At the DFT-PBEsol level, ZnCu7 (Fm-3m) shows a ΔE$_f$ of 0.0 eV per atom.
According to PET-MAD-S 1.6+D3(BJ) (machine-learned potential), C$_2$CdN$_2$Se$_2$ (P2$_1$/c, No. 14) has a ΔE$_f$ of 0.2 eV per atom.
According to DFT-PBEsol, the gold tin antimonide AuSn$_2$Sb$_3$ (Cc, No. 9) has a ΔE$_f$ of 0.0 eV per atom.
According to AM05, intermetallic PtNi$_8$CuSn$_2$ (P3m1, No. 156) (remark: doubtful: it includes the strain energy of another functional's geometry) has a ΔE$_f$ of -0.1 eV per atom.
According to DFT-HSE06, the zirconium chromium aluminum nitride Zr$_4$CrAlN$_2$ (P$\bar{6}$m2, No. 187) (remark: doubtful: it includes the strain energy of another functional's geometry) has a ΔE$_f$ of -0.8 eV per atom.
At the DFT-r2SCAN level, Ga$_4$AlAs$_2$Sb$_3$ (Imm2, No. 44) shows a ΔE$_f$ of -0.3 eV per atom.
At the DFT-r2SCAN level, the lanthanum aluminum hafnium oxide La$_3$Al$_{15}$Hf$_5$O$_{37}$ (Cc, No. 9) (remark: doubtful: the cell isn't fully relaxed) shows a ΔE$_f$ of -3.3 eV per atom.
According to DFT-r2SCAN, ZnBeSeTe (P3m1, No. 156) has a ΔE$_f$ of -0.6 eV per atom.
According to rev-vdW-DF2, the lead iron molybdenum oxide Pb2FeMoO6 (No. 123) (remark: doubtful: it includes the strain energy of another functional's geometry) has a ΔE$_f$ of -1.6 eV per atom.
At the SCAN+rVV10 level, WPBi (I4/mmm, No. 139) (remark: doubtful: it includes the strain energy of another functional's geometry) shows a ΔE$_f$ of 0.1 eV per atom.
According to DFT-PBEsol, CaAuBi (P63/mmc) has a ΔE$_f$ of -0.6 eV per atom.
According to r²SCAN+D3(BJ), the zirconium tin sulfide ZrSn$_2$S$_6$ (P$\bar{3}$1c, No. 163) has a ΔE$_f$ of -0.9 eV per atom.